Simulation summary

compound & system & method & remark & EB(O 1s) (adsorbate-free surface E_vac = 0, calibrated to one experimental line) [eV] & O 1s chemical shift referenced to the substrate's own O 1s line [eV] \\
\hline
fluorinated monoclinic HfO2(-111), with 18.3 F per nm² & surface O atom (bonded to 2 Hf; 3.5 Å below the adsorbate-free surface's top heavy atom) beside intact adsorbed Si(OEt)4, coverage 0.76 per nm² & PBEsol ΔSCF on r2SCAN+rVV10 geometries & its lab check passed, but had no case like this; the surface is metastable, as it has a lower form; a bond of the surface opens & 536.86 & -0.97 \\
amorphous Al2O3 with 7.2 F per nm² & surface O atom (bonded to 3 Al, and to Ga of the adsorbate; 2.0 Å below the adsorbate-free surface's top heavy atom) beside intact adsorbed GaEt3, coverage 0.90 per nm² & PBEsol ΔSCF on r2SCAN+rVV10 geometries & its lab check passed, but had no case like this; one small patch, and a learned potential made the glass; the surface is metastable, as it has a lower form; a bond of the surface opens & 538.46 & 0.72 \\
hydroxylated α-quartz SiO2(0001) (9.7 geminal OH/nm²) & surface O atom (bonded to Si; accepting an H bond from N, accepting an H bond from O; level with the adsorbate-free surface's top heavy atom) beside reacted HNEt2 (turned into C4H12N (with H from the slab, with no bond to the surface)), coverage 0.70 per nm² & PBEsol ΔSCF on r2SCAN+rVV10 geometries & its lab check passed, but had no case like this; other products may be lower & 536.20 & -1.78 \\